Simulation summary

* Sc2SiCl2 (P-3m1): r²SCAN+rVV10 calculated bandgap 0.00 eV
* HgSeO₂F (P1̄, #2): hybrid DFT (HSE06) calculated bandgap 4.36 eV
* CsAgCdSe₂ (Cmme, #67): DD-RSH-CAM with spin-orbit coupling calculated bandgap 3.20 eV
* Ra₃Ga₂Se₆ (C2/c, #15): hybrid DFT (HSE06) calculated bandgap 2.78 eV
* Ti4Nb2O7 (I4/mmm): DFT (r2SCAN) calculated bandgap 0.00 eV
* Ba3AsI3 (Pm-3m): r²SCAN+rVV10 calculated bandgap 0.99 eV
* Ag₃NbTe₄ (P4̄3m, #215): DD-r²SCANH with spin-orbit coupling calculated bandgap 1.77 eV
* KLiBe2F6 (P42/nnm): r²SCAN+rVV10 calculated bandgap 7.37 eV